Calculated properties

1. (010)-oriented Ba6PtAs2 surface in C2/m, monoclinic, film thickness 9.2 Å: rMS-RPBEl (remark: doubtful: it includes the strain energy of another functional's geometry) γ_surf 0.40 J/m^2
2. MgHfNi2Bi2 in I-42d, (110) surface, 4.4 Å film: MS1 (remark: doubtful: it includes the strain energy of another functional's geometry) γ_surf 1.17 J/m^2
3. (100)-oriented SrMgPt2Zn surface in I-4m2, tetragonal, film thickness 4.2 Å: HSE06 (remark: doubtful: it includes the strain energy of another functional's geometry) γ_surf 0.98 J/m^2
4. Ca2SnO4 in Pbam, (100) surface, 11.5 Å film: HSE06 γ_surf 1.65 J/m^2